Compound  Theory  Result
Ru (20-23) GB with C and S co-segregated to interstice 2 and the compressed substitutional site respectively  PET-MAD (a learned potential)  segregation energy per defect -0.658 eV; excess volume 0.656 angstrom
Cu Σ9(221) GB with two C interstitials (sites 1 and 2) plus substitutional C (large-volume site) and S (small-volume site)  PET-MAD (a learned potential)  segregation energy per defect -0.708 eV; grain boundary energy -1.49 J m⁻²; excess volume 1.84 angstrom
S-segregated Σ5(310) boundary in Cu (interstitial position 3)  PET-MAD (a learned potential)  segregation energy per defect -0.839 eV; excess volume 0.928 angstrom
Ru (11-22) grain boundary with substitutional O at the loose site  PET-MAD (a learned potential)  segregation energy per defect -0.227 eV; excess volume 0.570 angstrom
(10-13) GB in Ru with C and O interstitials at sites 1 and 2 respectively  PET-MAD (a learned potential)  segregation energy per defect -0.7 eV; grain boundary energy -0.384 J m⁻²; excess volume 0.659 angstrom
Σ11(113) boundary of rhodium with C solute in interstice 1  PET-MAD (a learned potential)  segregation energy per defect 0.005 eV; grain boundary energy 0.434 J m⁻²; excess volume 0.523 angstrom
a Σ5(310) grain boundary in W with Cl in hole 3  r²SCAN (relaxing)  segregation energy per defect -3.54 eV; grain boundary energy -1.15 J m⁻²; excess volume 1.47 angstrom
S-doped Mo Σ3(112) grain boundary (interstitial site 3)  PET-MAD (a learned potential)  segregation energy per defect -1.21 eV; grain boundary energy -1.00 J m⁻²; excess volume 1.05 angstrom